* RbKPdP2 (No. 63), element: Rb: r²SCAN+rVV10, harmonic RMS displacement of Rb along one axis at 298 K (r2SCAN+rVV10) 0.166 Å
* Rb2PdP2 (No. 63), element: Rb: r²SCAN+rVV10, harmonic RMS displacement of Rb along one axis at 298 K (r2SCAN+rVV10) 0.156 Å